First-principles data

compound  symmetry  case  method  remark  result
N on O's site with added F near the interface of amorphous SiO2 on amorphous InGaZnO4  -  3.0 Å into the amorphous InGaZnO4 from interface 1  HSE06  one site in one model; a metastable level; the glass itself may hold the carrier; includes a wider rearrangement of the stack; an unsure charge correction; its depth differs with its charge; this method missed its lab check  ε(+6/+5) − E_VBM, a-InGaZnO4 1.96 eV; ε(+3/+2) − E_VBM, a-InGaZnO4 1.94 eV; ε(+2/+1) − E_VBM, a-InGaZnO4 2.48 eV
interstitial H in amorphous In-Sn-Zn oxide (In:Sn:Zn = 1:1:1)  -  150-atom sample no. 3  HISS + transition-state theory with r²SCAN prefactors  a learned potential made the glass; the activation energy is too high, to judge by measurements on In-Ga-Zn oxides  log10 of the defect diffusion coefficient in cm²/s at 300 °C, with the Fermi level at the CBM and trapping at charge -1 -12.7
Al3Ni2  P-3m1, No. 164  (01-12) slab, D513 structure, 15.9 Å slab, relaxed in the 1×1 cell, cut between atomic planes 1.83 Å apart, with Ni and Al outermost on both sides, for the Ni atom 0.20 Å below the outermost atom  r²SCAN  the indices depend on the axes' setting, which may be turned 180° about c from the usual one  out-of-plane displacement Δz from the bulk site (positive outward) -0.11 Å; in-plane displacement from the bulk position 0.08 Å; Bader effective charge Q -2.37 e; shortest Ni-Al interatomic distance 2.4 Å
a single Re adatom on Si(111), with one CH3 on each top Si atom  -  unreacted with the surface  r²SCAN+rVV10  this method missed its lab check; rests on an intact structure that is metastable against reacting with the surface  −E_ads, relative to the free atom (positive for stable adsorption) 0.16 eV
theta-Al2O3  C2/m  Si on Al's site, charge 0, spin 1/2, on the Al site with 4 O at a mean 1.77 Å, about C1 symmetry, nucleus: O with 1 Si at 1.75 Å and 3 Al at 1.99 to 2.07 Å, 1.75 Å from the atom with the most spin  HSE06  this charge is never the stable one  principal component of A(¹⁷O) with the smallest absolute value -105 MHz; intermediate-magnitude principal value of the ¹⁷O hyperfine tensor -106 MHz; oxygen-17 hyperfine interaction tensor eigenvalue farthest from zero -135 MHz; core-polarization contribution to the ¹⁷O isotropic hyperfine coupling constant 5.69 MHz
a-Ta2O5 functionalized with OH at 4.7 groups/nm²  -  surface O atom (bonded to H and 3 Ta; 2.6 Å below the adsorbate-free surface's top heavy atom) beside the adsorbed product of the step O-H* + O-Ta(NtBu)(NEt2)2* → (O)2Ta(NtBu)(NEt2)* + HNEt2 (earlier: Ta(NtBu)(NEt2)3 binds at O-H and loses NEt2 as HNEt2), coverage 0.79 per nm²  r²SCAN on r²SCAN+rVV10 geometries  one small patch, and a learned potential made the glass; the surface is metastable, as it has a lower form; the product may have lower forms  Bader atomic charge q(O) in the electronic ground state -1.29 e; Bader charge on core-ionised O, counting the hole's positive charge -0.84 e
amorphous Pd80Si20 with one added Ag atom  -  relaxed from the largest voids, mean over sites  RPBE on r²SCAN geometries  the same calculation in r2SCAN missed its lab check; a learned potential made the glass; single hops understate the barrier to diffusion  Em of the easiest single hop 0.82 eV
atomic Al adsorbed on Al-terminated Al3Ti(110) precovered with 5.7 Al(CH3) per nm²  -  1.4 nm² cell  rev-vdW-DF2  the layer rearranges into a lower form than its reference; the search may have missed a lower arrangement of the layer  shortest Al-Al bond length at the adsorbate/surface interface 2.70 Å
nickel monoaluminide (NiAl)  Pm-3m, No. 221  in shear on (112) along [11-1], other stresses relaxed  r²SCAN  -  ΔV/V0 at shear strain γ = 1.4% 0.0 %; ΔV/V0 at shear strain γ = 3.5% 0.1 %; ΔV/V0 at shear strain γ = 7% 0.2 %; ΔV/V0 at shear strain γ = 10.5% 0.5 %
amorphous oxide with a metal composition of In:Ga:Zn = 2:3:1  -  In atom (with a share of the trapped electrons; neighbours O at 2.18, 2.20, 2.28, 2.45 and 2.45 Å; nearest metal Ga at 2.65 Å; 4.14 Å from the defect) at interstitial H (charge -1; as a hydroxyl; nearest metals Ga at 2.4 Å, Zn at 2.6 Å, In at 2.8 Å, Ga at 3.0 Å and Ga at 3.1 Å)  LAK ΔSCF on r²SCAN geometries  not checked against measurements; a learned potential made the glass; metals trap two of the electrons, and in HSE06 such forms are almost never as stable as charge +1; includes a lasting rearrangement of the glass; without the cell's charged background, about 0.2 eV higher per unit of positive charge  In 3d XPS binding energy shift vs. the mean over In atoms in the defect-free film -0.06 eV
the first transition state in the aqueous cleavage of the Si-C bond of Si(OH)2F-CH3 (a cluster model of a low-k organosilicate) by H3PO4  -  3 further explicit waters, etchant at 1 mol/L, associative path; at this point: Si-O forms  B3LYP-D4/C-PCM  -  Si–C distance to the leaving group 1.844 Å; imaginary frequency magnitude 135 cm⁻¹; incipient Si–O bond length 2.319 Å; ∠(forming bond, bond to LG) 82 °
single S-for-Mo substitution 2.3 Å deep in the Mo/Si-terminated (110) slab of tetragonal MoSi2  -  S relaxes off the site  BEEF-vdW on rescaled rev-vdW-DF2 geometries  the same calculation in rev-vdW-DF2 missed its lab check on pure metals  S_Mo defect formation energy with chemical potentials from gas-phase H2S minus H2 for S and the elemental solid for Mo 4.02 eV; segregation energy relative to the equivalent site 4.6 Å below the surface (negative if this site is favored) -1.10 eV
P on Si's site with added H near the interface of nitrided SiO2 on the polar faces of 4H-SiC  -  3.3 Å into the 4H-SiC from interface 1, the Si face, (0001), of 4H-SiC against nitrided SiO2  HISS  one site in one model; not checked against measurements  E_bind of H (isolated-atom reference, positive = stable against loss of the atom), same charge +1 with and without the atom 0.63 eV; H binding energy Eb (free-atom reference, positive if bound, EF at 4H-SiC midgap) 0.63 eV
amorphous gallium zinc oxide with an atomic Ga:Zn ratio of 2:1  -  O atom (bonded to 2 Ga and 1 Zn; 3.51 Å from the defect) at an O vacancy (charge 0; the missing O was bonded to 3 Ga; nearest metals Ga at 1.6 Å, Ga at 1.7 Å, Zn at 3.4 Å, Zn at 3.4 Å and Ga at 3.5 Å)  r²SCAN  such values missed their lab check; a learned potential made the glass; includes a lasting rearrangement of the glass  NQCC C_Q for ¹⁷O 5.68 MHz; η (EFG) 0.67
one Ar atom on free-standing monolayer 1H-MoS2 with a hole of one ring (three Mo and three S columns)  -  in its physisorption well  r²SCAN+rVV10  -  m_opp,max within the PAW sphere 0.37 μB; magnitude of the largest atomic moment in its PAW sphere 0.38 μB
reaction Ir(MeCp)(chd)* → Ir(MeCp)* + chd* on Ir(111) precovered with 5.6 CO per nm²  -  1.61 nm² cell, chd: 1,3-cyclohexadiene  r²SCAN+rVV10//rev-vdW-DF2  the same calculation in rev-vdW-DF2 missed its lab check on clean surfaces' barriers; includes a transfer of charge that depends on the cell, and is probably overstated; DFT didn't follow the whole path  transition-state energy relative to the adsorbed reactant 0.61 eV